r²SCAN run on wurtzite BeO [P63mc], Li on Be's site, in its lowest form at each charge (remark: not checked against measurements) finished: charge-state -1 relaxation volume, Fermi level pinned to the valence band edge = 5.0 Å^3, defect relaxation volume in charge state -1 at E_F = E_CBM = -2.9 Å^3, change in formation energy per unit tensile biaxial strain in the (001) plane for charge state -1 with the Fermi level at the valence band maximum = -185 meV/%, dE^f/dε under [100] uniaxial tension, charge state -1, E_F = E_V = -70 meV/%
transition-state theory on rev-vdW-DF2//r2SCAN+rVV10 run on OH-covered a-SiO2 with 4.1 OH nm⁻², reaction O-SiH(NMe2)2* + H2O → O-SiH(NMe2)(OH)* + HNMe2 (co-reactant's ligand exchange; following O-H* + SiH(NMe2)3 → O-SiH(NMe2)2* + HNMe2; the grafted Si is bonded to one O of the surface), 1.45 nm² cell (remark: r2SCAN+rVV10 missed its lab check on barriers; a higher saddle may lie on the way; one patch of a glass that a learned potential made) finished: decadic logarithm of the rate per available site in 1/s, from the gas phase over the barrier, at 1 Torr and 100 °C = 3.1, decadic logarithm of the rate per available site in 1/s, from the gas phase over the barrier, at 1 Torr and 200 °C = 3.1, decadic logarithm of the rate per available site in 1/s, from the gas phase over the barrier, at 1 Torr and 300 °C = 3.1, decadic logarithm of the rate per available site in 1/s, from the gas phase over the barrier, at 1 Torr and 400 °C = 3.1, common logarithm of the rate constant in s⁻¹ for the adsorbed reactant to cross the barrier at 100 °C = 7.8, common logarithm of the rate constant in s⁻¹ for the adsorbed reactant to cross the barrier at 200 °C = 9.0
GGA-PBEsol run on Co [P63/mmc, No. 194], freestanding nanowire (growth direction [0001], diameter 1.05 nm), 33 atoms per repeat, 300 K, current along the wire, by projection on atomic spheres (remark: a lower magnetic state may have been missed; the k-mesh may miscount a channel) finished: proportion of the total ballistic conductance G_bal on atoms with reduced coordination = 69.0 %
r²SCAN run on Ga2O3 with an amorphous structure, O atom (bonded to 2 Ga; to 3 Ga without the defect; 2.88 Å from the defect) at an O vacancy holding one H (charge -1; as H on metal; the missing O was bonded to 3 Ga; nearest metals Ga at 1.6 Å, Ga at 1.9 Å, Ga at 2.4 Å, Ga at 3.2 Å and Ga at 3.5 Å) (remark: such values missed their lab check; a learned potential made the glass; metals trap two of the electrons, and in HSE06 such forms are almost never as stable as charge +1) finished: ¹⁷O NMR quadrupolar coupling parameter C_Q = 5.73 MHz, asymmetry parameter of the nuclear quadrupole interaction = 0.54
optB88-vdW//r2SCAN+rVV10 run on amorphous Si3N4 film surface with NH2 and NH site densities of 4.3 and 4.3 nm⁻², respectively, reaction Ru(tmm)(CO)3 → Ru(tmm)(CO)2* + CO (Ru(tmm)(CO)3 = tricarbonyl(trimethylenemethane)ruthenium) at a full inhibitor layer of hexafluoroacetylacetone (enol) (bound by Hhfac + NH2* → C5HO2F6* + NH3; 1.7 per nm²), 1.16 nm² cell (remark: not checked against measurements; its edge-sharing tetrahedra may be unusually reactive; one patch of a glass that a learned potential made; the slab has a lower form) finished: energy change of reaction from isolated reactants to adsorbed products = 1.47 eV, net reaction energy with reactants and products at infinite separation = 1.15 eV
r²SCAN run on amorphous InGaZnO4 (cooled at 270 K/ps), O atom (bonded to 2 In and 1 Ga; 3.66 Å from the defect) at an O vacancy (charge 0; the missing O was bonded to 2 In and 1 Ga; nearest metals In at 1.7 Å, In at 1.8 Å, Ga at 2.4 Å, Ga at 3.5 Å and In at 3.7 Å) (remark: such values missed their lab check; a learned potential made the glass; includes a lasting rearrangement of the glass) finished: ¹⁷O NMR quadrupolar coupling parameter C_Q = 5.15 MHz, asymmetry parameter of the nuclear quadrupole interaction = 0.50
HSE run on an O vacancy near the interface of Si4O5N2 on Si(001), 0.6 Å into the amorphous Si4O5N2 from interface 1, at a site bonded to 2 Si (remark: one site in one model; one charge is only metastable; this method missed its lab check) finished: ε(-1/-2) − E_VBM, a-Si4O5N2 = 4.41 eV, E_CBM(a-Si4O5N2) − ε(-1/-2) = 1.59 eV
HSE run on zinc-blende InAs, S_As, charge +1 finished: isotropic on-site force constant of S = 5.8 eV/Å²
rev-vdW-DF2 run on cyclo[CH2CH2CHCHCH](ad) → HCp(ad) + H(ad) step on the mixed Al/Sc termination of Al3Sc(111) (remark: not checked against measurements) finished: reaction energy relative to isolated adsorbed species, without coadsorbate interactions = -0.22 eV
RPBE//rev-vdW-DF2 run on reaction CCCC* → 2 C2* on Si-terminated C54-TiSi2(111) (remark: not checked against measurements; the surface itself rearranges) finished: reaction energy relative to isolated adsorbed species, without coadsorbate interactions = 0.27 eV
CCSD(T)//ωB97X-D3(BJ) run on gaseous RhI(CO)3, name: tricarbonyliodorhodium (remark: not checked against measurements) finished: vertical ionisation energy (VIE) = 8.61 eV, first adiabatic ionization energy = 8.64 eV, adiabatic electron affinity = 1.68 eV
RPBE run on single Cu atom adsorbed on Rh(100) (remark: the same calculation in r2SCAN+rVV10 missed its lab check on metal adatoms) finished: adsorption energy referenced to the isolated gas-phase atom (negative if bound) = -2.991 eV
HSE06 on r2SCAN geometries run on amorphous In-Ga-Zn-O (In:Ga:Zn = 2:1:2), Zn atom (bonded to 4 O at 1.87 to 2.16 Å), defect-free, quenched sample 2 (remark: such values missed their lab check; a learned potential made the glass) finished: ⁶⁷Zn quadrupole coupling C_Q (eQV_zz/h) = 33.9 MHz
r2SCAN+rVV10 on rescaled rev-vdW-DF2 geometries run on (112) slab of tetragonal MoSi2 with one Sc atom substituted at the Mo site 1.1 Å below its Si-terminated surface (remark: the same calculation in rev-vdW-DF2 missed its lab check on pure metals) finished: Sc_Mo defect formation energy with chemical potentials from solid Sc and solid Mo = 0.67 eV, E_segr from a like site at 5.0 Å depth to this site (negative if exothermic) = -1.05 eV
GGA-PBEsol run on intermetallic CuAl2 [I4/mcm, No. 140], Ge_Cu (remark: not checked against measurements) finished: relative formation energy of Ge (most stable site = 0) under extreme Cu-rich conditions, at which a native defect forms at no energy cost = 1.26 eV, relative formation energy of Ge (most stable site = 0) under extreme Al-rich conditions, at which a native defect forms at no energy cost = 0.00 eV, E_f − E_f,min for Ge sites at mid-range chemical potentials = 0.59 eV
LAK on r2SCAN geometries run on amorphous gallium zinc oxide with an atomic Ga:Zn ratio of 5:1, Ga atom (bonded to 4 O at 1.82 to 1.85 Å), defect-free, quenched sample 2 (remark: such values missed their lab check; a learned potential made the glass) finished: gallium-71 quadrupolar coupling C_Q = 11.7 MHz
GGA-PBEsol run on hexagonal wurtzite Al0.75Sc0.25N having Be on 6.25% of its cation sites and compensating vacancies on 2.08% of its N sites, stress-free, one quasi-random Al33Sc12Be3N47 cell, single domain (remark: not checked against measurements) finished: elastic stiffness coefficient c11 (Voigt notation) = 285 GPa, elastic stiffness coefficient c12 (Voigt notation) = 133 GPa, elastic stiffness coefficient c13 (Voigt notation) = 119 GPa, elastic stiffness coefficient c33 (Voigt notation) = 220 GPa, elastic stiffness coefficient c44 (Voigt notation) = 88 GPa
rev-vdW-DF2 run on reaction Rh(acac)* + H* → Rh* + Hacac* on Al/Rh-terminated RhAl(110), Hacac: acetylacetone (enol), acac: acetylacetonate (remark: a much lower path may exist; an earlier saddle may be higher) finished: d(Rh–C) at the transition state for the bond being cleaved = 4.22 angstrom, O-H bond length in the transition state (forming bond) = 1.36 angstrom, rigid-slab imaginary frequency at the first-order saddle point, given as a positive number = 866 cm^-1, Bader charge on the adsorbate in the transition state (net) = -1.58 e, ZPE correction to the forward barrier = -0.02 eV
GGA-PBEsol run on face-centered cubic Pt, vacancy-mediated W diffusion on the Pt sublattice, path: the lowest for long-range travel finished: migration energy barrier = 3.02 eV
r²SCAN run on diamond-cubic Ge, migration of the Na interstitial, path: the lowest for long-range travel, charge +1 (remark: this method missed its lab check) finished: migration energy E_m at ΔV/V_0 = -1.5% (hydrostatic) = 1.000 eV, migration energy E_m at ΔV/V_0 = +1.5% (hydrostatic) = 0.938 eV, migration energy at -2% biaxial strain in the (001) plane for the most favorable orientation = 1.019 eV, migration energy at +2% biaxial strain in the (001) plane for the most favorable orientation = 0.911 eV, migration energy at -1% strain under uniaxial stress along [110], most favorable orientation = 0.951 eV, migration energy at +1% strain under uniaxial stress along [110], most favorable orientation = 0.926 eV
rev-vdW-DF2 run on Ni(111) slab with a BH adsorbate layer, 0.85 nm² cell (remark: lies above a mixture of thinner and denser layers in rev-vdW-DF2) finished: work function at a coverage of 16.5 per nm² = 5.29 eV, average QTAIM (Bader) charge per adsorbate at 16.5 nm⁻² = 0.15 e
HSE run on Te-doped polar orthorhombic HfO2 (Pca2₁) with Te on 6.25% of cation sites, stress-free, one quasi-random Hf30Te2O64 cell, single domain, axis 1 the long one and 3 along the polarization as counted from fluorite (remark: not checked against measurements) finished: elastic stiffness coefficient c11 (Voigt notation) = 357 GPa, elastic stiffness coefficient c22 (Voigt notation) = 393 GPa, elastic stiffness coefficient c33 (Voigt notation) = 391 GPa, elastic stiffness coefficient c23 (Voigt notation) = 125 GPa, elastic stiffness coefficient c13 (Voigt notation) = 104 GPa, elastic stiffness coefficient c12 (Voigt notation) = 139 GPa
HSE run on an O vacancy near the interface of nitrided SiO2 on the polar faces of 4H-SiC, 5.5 Å into the amorphous SiO2 from interface 1, the Si face, (0001), of 4H-SiC against nitrided SiO2, at a site bonded to 2 Si (remark: one site in one model; not converged with the cell's size; this method missed its lab check) finished: U_eff (q = +1) = -1.55 eV
RPBE//rev-vdW-DF2 run on vanadium silicide (VSi2) [P6222, No. 180], (10-10) facet, outer planes as cut: Si2/V/Si2/Si at depths of 0.0/0.6/1.3/1.9 Å (remark: not checked against measurements) finished: E_vac − E_F = 4.64 eV [experimental value: VSi2 (P6222): work function = 3.2 eV (298 K)]